Simulation summary

PBEsol on rescaled r²SCAN geometries predicts that cleavage fracture on (100) planes in TiC (Fm-3m, cubic) (interlayer spacing 2.16 Å at the cut, mixed Ti/C termination on both faces) (remark: not checked against measurements) has an ideal work of separation to form two surfaces relaxed with (1×1) periodicity of 3.79 J m⁻², a sum of the unrelaxed surface energies of the two cleavage faces (γ_1 + γ_2) of 4.08 J m⁻² and a maximum traction under rigid separation (estimated at the r2SCAN peak-traction opening) of 34.0 GPa.

RPBE//r²SCAN+rVV10 predicts that the removal of one surface atom as CF4(g) on OH-terminated 4H-SiC(0001) (one OH per surface Si) with 12.2 OH/nm² replaced by F (surface unit cell of 0.98 nm²) (remark: not checked against measurements; a rebuilt layer, which a real surface needn't reach; an upper bound; on the hexagonally stacked one of this polytype's two terraces; the starting surface has a lower form) has a lowest-energy removal cost among the sites examined, any ligands taken off the surface of 12.87 eV.

ωB97M(2)//PBE0-D3(BJ) predicts that the gas-phase reaction [Ag(NEt2)]2 → 2 Ag(NEt2) (remark: not checked against measurements) has a dissociation enthalpy at 298 K of 215.8 kJ mol⁻¹.

DFT (r2SCAN) predicts that an O atom (bonded to 1 In, 1 Ga and 2 Zn; 3.90 Å from the defect) at an O vacancy holding one H (charge -1; as H on metal; the missing O was bonded to 3 Ga; nearest metals Ga at 1.9 Å, Ga at 2.4 Å, Ga at 2.5 Å, Ga at 2.7 Å and Zn at 3.4 Å) in amorphous InGaZnO4 generated with a cooling rate of 3 K/ps (remark: such values missed their lab check; a learned potential made the glass; it may ionize in a larger cell; metals trap two of the electrons, and in HSE06 such forms are almost never as stable as charge +1) has a C_Q (e²qQ/h) of ¹⁷O of -2.45 MHz and an asymmetry parameter of the nuclear quadrupole interaction of 0.84.

transition-state theory on rev-vdW-DF2//r²SCAN+rVV10 predicts that trimethylaluminium adsorbed on a full inhibitor layer of bis(dimethylamino)dimethylsilane (bound by SiMe2(NMe2)2 + H* → SiC4H12N* + C2H7N; 2.1 per nm²), less one molecule per cell, on amorphous SiO2 surface with an OH density of 4.1 nm⁻² (1.45 nm² surface unit cell) (remark: not checked against measurements; one patch of a glass that a learned potential made; the reference layer relaxed to a lower form; the slab has a lower form; with estimated vibrations) has an Arrhenius activation energy for molecular desorption (250 °C) of 0.96 eV, a log10(k_des/s⁻¹) for molecular desorption at 150 °C of 6.2, a log10(k_des/s⁻¹) for molecular desorption at 250 °C of 8.4 and a log10(k_des/s⁻¹) for molecular desorption at 350 °C of 9.9.

HSE06 on r²SCAN+rVV10 geometries gives an unsupported 8-cation-layer slab model of the brookite TiO2 (100) surface (bare slab, Miller indices for a 9.2 × 5.4 × 5.1 Å cell) (remark: not checked against measurements; these methods wrongly put other TiO2 phases below rutile) a formation energy from the bulk rutile polymorph (P42/mnm) of 172.4 meV per cation and a bulk energy difference ΔE (parent crystal minus P42/mnm rutile) of -41.7 meV per cation.

DFT (LDA) gives Ca-Ta co-doped wurtzite AlN with 4.17% Ca and 2.08% Ta on the cation sites (fully relaxed Al45Ca2TaN48 supercell, one special quasi-random structure) (remark: not checked against measurements) a lattice parameter a of 3.124 Å and a unit-cell edge c of 4.972 Å.

r²SCAN+rVV10 gives the reaction [C4H9S]* + MoO2Cl2 → Cl* + [C4H9S]MoO2Cl at a full inhibitor layer of butanethiol (bound by BuSH + OH* → C4H9S* + H2O; 3.3 per nm²), less one molecule per cell, on amorphous HfO2 surface with an OH density of 6.7 nm⁻² (1.19 nm² surface unit cell) (remark: not checked against measurements; one patch of a glass that a learned potential made) a reaction energy before product desorption, relative to the separated reactants of -0.98 eV and an E(separated products) − E(separated reactants) of 0.10 eV.

B2GP-PLYP-D3(BJ)//ωB97X-D3(BJ) predicts that the gas-phase dissociation BCl2(OtBu) → BCl2 + OtBu (remark: not checked against measurements) has a bond strength (BDE, 0 K) of 5.84 eV.

DFT (r2SCAN) predicts that an O atom (bonded to 4 In and 1 Zn; to 3 In and 1 Zn without the defect; 1.66 Å from the defect) at an O vacancy (charge +2; the missing O was bonded to 2 In and 1 Zn; nearest metals In at 2.1 Å, Zn at 2.2 Å, In at 2.3 Å, Zn at 2.9 Å and In at 2.9 Å) in amorphous In-Zn-O with In:Zn = 1:1 (remark: not checked against measurements; a learned potential made the glass; without the cell's charged background, about 0.2 eV higher per unit of positive charge; with the core hole its sign may differ) has an initial-state O 1s core-level binding energy shift relative to the O average in the defect-free film of 0.72 eV and a change in the atom's initial-state O 1s binding energy on introducing the defect of 0.62 eV.

transition-state theory on HSE06-D3(BJ)//r²SCAN+rVV10 gives the reaction [C2H3O2]* + MoO2Cl2 → Cl* + [C2H3O2]MoO2Cl* at a full inhibitor layer of acetic acid (bound by AcOH + OH* → C2H3O2* + H2O; 3.9 per nm²), less one molecule per cell, on amorphous Ta2O5 with 4.7 OH per nm² (1.27 nm² cell, gas at 10 Pa) (remark: not checked against measurements; in the adsorbed product the ligand only bridges to the surface; one patch of a glass that a learned potential made; the product can fall back, so it assumes a further step that takes 1 s; the slab has a lower form; with estimated vibrations) a log10 of the net rate per site in s⁻¹ at 250 °C, ignoring competing reactions of -5.6, a log10 of the net rate per site in s⁻¹ at 400 °C, ignoring competing reactions of -4.8 and a log10 of the net rate per site in s⁻¹ at 550 °C, ignoring competing reactions of -6.3.

r²SCAN+rVV10 gives the reaction Ru(dmbd)(CO)3 → Ru(dmbd)(CO)2* + CO* (Ru(dmbd)(CO)3 = tricarbonyl(2,3-dimethylbutadiene)ruthenium) at a full inhibitor layer of bis(dimethylamino)dimethylsilane (bound by SiMe2(NMe2)2 → SiC6H17N2* + ½ H2; 1.9 per nm²) on pristine Ru(0001) (1.57 nm² surface unit cell) (remark: the inhibitors move aside, over an unknown barrier) a partial charge of the reacting C atom at the transition state from Bader analysis of 0.63 e.